Simulation summary

compound; symmetry; case; functional; remark; result
tetragonal Sr2ZrSi2O8; #100; -; PBE; -; "ρ_calc 3.856 g/cm³; mean nearest-neighbour (NN) spacing 1.825 Å; lattice constant a 8.730 Å; unit-cell parameter c 5.093 Å; average distance from the Zr site to the atoms in its nearest-neighbour shell 1.851 Å"
monoclinic In3Al2As5; #8; (001)-plane biaxial strain: +1.5%, cell clamped out of plane; r²SCAN; -; "strain energy per atom 5.231 meV atom⁻¹; average in-plane stress (tensile positive) 2.114 GPa"
TaRuCoAl; P4mm; at 4 GPa; LDA; -; atomic volume 13.1 Å³ per atom
orthorhombic Y3Sc4GaN8; #47; uniaxial strain ∥ [100]: +2%; PBEsol; -; "lattice constant a 3.329 Å; b-axis lattice constant 6.480 Å; unit-cell parameter c 9.167 Å; ρ_calc 5.275 g/cm³; mean nearest-neighbour (NN) spacing 2.252 Å; min. N–1NN distance 2.198 Å"
orthorhombic NbVP2; #44; -; PBE; -; mean magnitude of the group velocity on the Fermi surface 2.461 10⁵ m/s
rhombohedral Cs4ZrSnI12; #166; -; PBEsol; doubtful: it includes the strain energy of another functional's geometry; formation energy from the elements -1.30 eV per atom
monoclinic Li2H2NCl; #6; -; PBE; -; atomic volume 10.6 Å³ per atom
CuCoMnO4; Cmcm; -; PBE+U; -; atomic volume 10.8 Å³ per atom